First-principles data

| Compound | Case | Functional | Remark | ¹⁷O quadrupolar coupling constant C_Q [MHz] |
|---|---|---|---|---|
| amorphous InGaZnO4 (cooled at 3 K/ps) | O atom (bonded to 1 In, 2 Ga and 1 Zn; 3.70 Å from the defect) at an O vacancy (charge +2; the missing O was bonded to 3 In; nearest metals In at 1.9 Å, In at 2.3 Å, In at 2.3 Å, Ga at 3.0 Å and Ga at 3.5 Å) | HSE06 on r2SCAN geometries | such values missed their lab check; a learned potential made the glass | -1.73 |